* monoclinic ZrO2 (#14), O self-interstitial (O_i), charge +1, spin 1/2, about C1 symmetry, nucleus: Zr with 8 O at 2.07 to 2.59 Å, 2.59 Å from the atom with the most spin: DD-PBE0 on HSE06 geometries (remark: this charge is never the stable one; the isotropic part is numerically unsure by about 3 MHz; the isotropic part lacks core polarization) isotropic hyperfine parameter a for zirconium-91 2.83 MHz
* ZrHfO4 (#7), Hf monovacancy (VHf), polar orthorhombic phase, Hf and Zr in alternate (001) planes, charge -1, spin 1/2, about C1 symmetry, nucleus: Zr with 7 O at 2.02 to 2.42 Å, 2.42 Å from the atom with the most spin: DD-PBE0 on HSE06 geometries (remark: the state is in doubt; the isotropic part is numerically unsure by about 3 MHz; the isotropic part lacks core polarization) isotropic hyperfine parameter a for zirconium-91 0.78 MHz